Computed values

compound; method; Stark difference dipole along z [D]
neutral OV center in 3C-SiC with three Sn cap atoms under (+0.8, +0.8, −1.5)% strain; ΔSCF r²SCAN with Berry-phase dipoles; 0.0584